First-principles data

formula, symmetry, system, method, result
Hg3MgS2Se2, R-3m, on the lattice of MgPb3S2Se2, DFT-LDA, D(E) averaged from about 0.2 eV below to about 0.2 eV above EF 0.522 states/eV per atom
δ′-niobium mononitride, P63/mmc, "+3% uniaxial strain along [11-20], other dimensions held", optB88-vdW, D(E) averaged from about 0.2 eV below to about 0.2 eV above EF 0.227 states/eV per atom; average band velocity magnitude at EF 4.295 10⁵ m/s; strain energy 16.69 meV atom⁻¹; longitudinal stress in uniaxial tension (+) or compression (−) 15.68 GPa